First-principles data

Compound, System, Method, Remark, Result
amorphous gallium zinc oxide with an atomic Ga:Zn ratio of 2:1, "O atom (bonded to 2 Ga and 1 Zn; 2.91 Å from the defect) (the higher in coupling of 2 such) at an O vacancy with two H 3.4 and 5.8 Å away (charge +2; as one H on metal and a hydroxyl; the missing O was bonded to 2 Ga and 1 Zn; the metals nearest to the vacant site are Ga at 1.7 Å, Ga at 2.0 Å, Zn at 2.2 Å, Ga at 3.3 Å and Zn at 3.4 Å)", r2SCAN, such values missed their lab check; a learned potential made the glass; includes a lasting rearrangement of the glass, C_Q (e²qQ/h) of ¹⁷O 5.77 MHz; quadrupole asymmetry parameter η 0.55
In₂O₃ in the amorphous phase, "O atom (bonded to 3 In; 3.45 Å from the defect) at an O vacancy (charge +2; the missing O was bonded to 4 In; nearest metals In at 2.1 Å, In at 2.1 Å, In at 2.6 Å, In at 3.0 Å and In at 3.5 Å)", HSE06 on r2SCAN geometries, such values missed their lab check; a learned potential made the glass, C_Q (e²qQ/h) of ¹⁷O 5.53 MHz
amorphous phase of In-Ga-Zn-O with 3:2:1 cation stoichiometry, "O atom (bonded to 3 In and 1 Ga; 3.25 Å from the defect) at an O vacancy with one H 6.8 Å away (charge +1; as H on metal; the missing O was bonded to 2 In, 1 Ga and 1 Zn; the metals nearest to the vacant site are Zn at 1.9 Å, In at 1.9 Å, Ga at 2.3 Å, In at 2.5 Å and In at 3.4 Å)", HSE06 on r2SCAN geometries, such values missed their lab check; a learned potential made the glass; includes a lasting rearrangement of the glass, C_Q (e²qQ/h) of ¹⁷O 2.03 MHz
amorphous indium gallium oxide with an atomic In:Ga ratio of 1:5, "O atom (bonded to 1 In and 2 Ga; 2.79 Å from the defect) at interstitial H (charge -1; as a hydroxyl; nearest metals Ga at 2.4 Å, In at 2.6 Å, Ga at 2.6 Å, Ga at 2.9 Å and In at 3.2 Å)", r2SCAN, "such values missed their lab check; a learned potential made the glass; metals trap two of the electrons, and in HSE06 such forms are almost never as stable as charge +1; includes a lasting rearrangement of the glass", C_Q (e²qQ/h) of ¹⁷O 5.31 MHz; quadrupole asymmetry parameter η 0.71
amorphous indium gallium oxide with an atomic In:Ga ratio of 1:1, "O atom (neighbours In at 2.06 Å (which has 5 O), In at 2.10 Å (5 O), In at 2.17 Å (5 O); 2.94 Å from the defect) at interstitial H (charge -1; as H on metal; nearest metals In at 1.8 Å, In at 2.0 Å, Ga at 3.1 Å, Ga at 3.5 Å and Ga at 3.7 Å)", HSE06 on r2SCAN geometries, such values missed their lab check; a learned potential made the glass; usually not the lowest form at this charge, C_Q (e²qQ/h) of ¹⁷O 3.98 MHz; quadrupole asymmetry parameter η 0.62
amorphous indium zinc oxide with an atomic In:Zn ratio of 1:2, "O atom (bonded to 1 In and 3 Zn; 3.28 Å from the defect) at an O vacancy (charge +2; the missing O was bonded to 3 Zn; nearest metals Zn at 2.1 Å, Zn at 2.2 Å, Zn at 2.8 Å, Zn at 2.8 Å and Zn at 3.2 Å)", r2SCAN, such values missed their lab check; a learned potential made the glass, C_Q (e²qQ/h) of ¹⁷O 1.51 MHz; quadrupole asymmetry parameter η 0.58
amorphous indium zinc oxide with an atomic In:Zn ratio of 1:3, "O atom (bonded to 2 In and 2 Zn; 3.13 Å from the defect) at an O vacancy (charge +2; the missing O was bonded to 2 In and 2 Zn; nearest metals Zn at 2.3 Å, Zn at 2.4 Å, In at 2.5 Å, In at 2.6 Å and Zn at 2.9 Å)", LAK on r2SCAN geometries, such values missed their lab check; a learned potential made the glass, C_Q (e²qQ/h) of ¹⁷O 1.70 MHz
amorphous phase of In-Ga-Zn-O with 2:1:1 cation stoichiometry, "O atom (bonded to 1 In, 1 Ga and 2 Zn; 2.97 Å from the defect) at an O vacancy holding one H (charge -1; as H on metal; the missing O was bonded to 1 In, 1 Ga and 1 Zn; nearest metals Zn at 1.5 Å, Ga at 1.8 Å, In at 2.0 Å, Ga at 2.7 Å and Zn at 3.5 Å)", LAK on r2SCAN geometries, "such values missed their lab check; a learned potential made the glass; the structure isn't a minimum in HSE06; it may ionize in a larger cell; metals trap two of the electrons, and in HSE06 such forms are almost never as stable as charge +1", C_Q (e²qQ/h) of ¹⁷O 2.41 MHz